* Ge1 H2 Mg2 O5 (#44), strained +1.5% in shear between [010] and [001]: PBEsol (remark: doubtful) mh* (harmonic average over directions) 5.865 m_e